| Compound | Symmetry | Case | Theory | Remark | Result |
|---|---|---|---|---|---|
| L10 iron platinum | P4/mmm | (1 1 0) surface, slab thickness = 7.6 Å | DFT (PBEsol) | - | E_surf 2.57 J/m2 |
| antimony sulfide (Sb2S3) | R-3m | two-dimensional structure, 3 ML | PET-MAD-S 1.6+D3(BJ) (machine-learned potential) | - | cleavage energy Ecl 0.36 J/m2 |
| Bi2Br2ClI3 | - | sheet | DFT (PBE) | - | mixing energy relative to isostructural Bi2Br3I3 and Bi2Cl3I3 sheets -0.007 meV atom⁻¹ |
| ordered Zr0.5Ti0.5O2 | Pc | (0 1 0) surface, slab thickness = 14.9 Å | PET-OMat-S (machine-learned potential) | - | E_surf 0.89 J/m2 |
| TaNb5N6 | Pmm2 | neutral vacancy on the nitrogen sublattice (V_{N}) (site 2 of 4), 24-atom supercell, referenced to the pure elements | DFT (PBE) | doubtful: it includes the strain energy of another functional's geometry | defect formation enthalpy ΔHf 4.39 eV |
| C15 cerium dialuminide | - | neutral vacancy on the aluminum sublattice (V_{Al}), in the aluminum-rich limit, using a cell of 24 atoms | DFT (PBEsol) | - | defect formation enthalpy ΔHf 2.09 eV |
| Zr2Sn3S5Se5 | P3m1 | - | PET-OMat-S+D3(BJ) (machine-learned potential) | - | arithmetic mean of the Voigt and Reuss shear moduli 20.90 GPa; Young's modulus (Voigt–Reuss–Hill average) 52.48 GPa; C11 115.4 GPa; C12 30.03 GPa; C13 14.10 GPa; C33 34.38 GPa |
| cadmium chloride (CdCl2) | - | neutral vacancy on the chlorine sublattice (V_{Cl}) in a sheet, +0.8% in-plane biaxial strain, 36-atom supercell, Cl-rich conditions | PBE+D4 | doubtful: it includes the strain energy of another functional's geometry | defect formation enthalpy ΔHf 3.55 eV |